DFT results

We ran r²SCAN on an O vacancy holding one H (charge 0; as H on metal; the missing O was bonded to 2 In and 1 Zn; nearest metals Zn at 1.9 Å, In at 2.2 Å, In at 2.2 Å, In at 3.2 Å and Zn at 3.2 Å) in amorphous InGaZnO4 of low density (5.53 g/cm³) (remark: not checked against measurements; a learned potential made the glass; it may ionize in a larger cell; this form is never the stable one in HSE06) and found that its standard deviation of the whole ESR pattern from In, Ga and H hyperfine splittings is 882.0 mT, its standard deviation of the whole ESR pattern from In, Ga and H hyperfine splittings (without the nucleus that adds most) is 20.3 mT and its participation ratio of the spin (as a share of a cell of about 170 atoms) is 0.023. When an O vacancy (charge +1; the missing O was bonded to 2 Ga and 1 Zn; nearest metals Ga at 1.7 Å, Ga at 2.5 Å, Zn at 2.8 Å, Ga at 3.4 Å and Ga at 3.6 Å) in amorphous Ga-Zn oxide (Ga:Zn = 5:1) is calculated with HSE06 on r2SCAN geometries (remark: not checked against measurements; a learned potential made the glass; it may ionize in a larger cell; this form is never the stable one in HSE06), the standard deviation of the whole ESR pattern from In, Ga and H hyperfine splittings is 75.7 mT, the standard deviation of the whole ESR pattern from In, Ga and H hyperfine splittings (without the nucleus that adds most) is 30.8 mT and the participation ratio of the spin (as a share of a cell of about 170 atoms) is 0.051.